First-principles data

## a C vacancy near the interface of SiO2 on 4H-SiC(11-20), 6.8 Å into the 4H-SiC from interface 2, at a site bonded to 4 Si
HSE06 results
remark: one site in one model; shallow levels aren't counted
trap charge state in equilibrium with E_F at E_v of 4H-SiC: 2 e
q(E_F = E_C), 4H-SiC: -2 e